Calculated properties

Vanadium substituting for Ti (site 3 of 3) in Ti3CrAl2C2 [P3m1] (1 out of 12) was studied in HSE06, where its density of states within about 0.4 eV of the Fermi level equals 0.330 states/eV per atom.

Within PBEsol, Ga substituting for In (site 1 of 3) in PdIn6 [P4/mmm] (1 out of 24) is found to have a density of states within about 0.4 eV of the Fermi level of 0.457 states/eV per atom.

Si substituting for Bi in Au2SnBi [P-6m2] (1 out of 8) was studied in HSE06, where its density of states within about 0.4 eV of the Fermi level equals 0.370 states/eV per atom.

Nb3S4 [P63/m] was studied in HSE12s, where its density of states within about 0.4 eV of the Fermi level equals 0.313 states/eV per atom.

Neutral antisite Au on the Ta sublattice in Hf2TaAu [P4/mmm] (32-atom supercell) was studied in r²SCAN+rVV10+SOC, where its density of states within about 0.4 eV of the Fermi level equals 0.852 states/eV per atom.

Within PBEsol, a neutral Au vacancy (site 1 of 4) in Pd3Au8 [C2/m] (33-atom cell) is found to have a density of states within about 0.4 eV of the Fermi level of 0.352 states/eV per atom.

Within TPSS, Cl substituting for P (site 3 of 8) in TaNbMo2P4 [P3m1] (12.5% Cl-doped) is found to have a density of states within about 0.4 eV of the Fermi level of 0.464 states/eV per atom.

A neutral Au monovacancy in Ba2AuZn3 [Fmmm] (36-atom supercell) was studied in r²SCAN+SOC, where its density of states within about 0.4 eV of the Fermi level equals 0.710 states/eV per atom.

Within optB88-vdW, a neutral Si interstitial in Ca3Cu4Si2 [C2/m] (27-atom supercell) is found to have a density of states within about 0.4 eV of the Fermi level of 0.402 states/eV per atom.

Within optPBE-vdW, Ni substituting for Si in Fe3Si [Fm-3m] (1 in 8) is found to have a density of states within about 0.4 eV of the Fermi level of 0.988 states/eV per atom, a spin polarisation near the Fermi level of -8.06 %, a net spin moment of the cell of 43.5 μB and a largest spin moment on one atom of 2.470 μB.

A neutral Mo monovacancy (site 1 of 3) in ordered Nb2W0.5Mo2.5 [P4/mmm] (40-atom supercell) was studied in r²SCAN, where its density of states within about 0.4 eV of the Fermi level equals 0.648 states/eV per atom.

A neutral C vacancy in Mg2Sc6CO [Fm-3m] (40-atom cell) was studied in PBEsol (remark: doubtful: the average over energy may be far from the value at the Fermi level itself, and can even change the other way), where its density of states within about 0.4 eV of the Fermi level equals 0.985 states/eV per atom.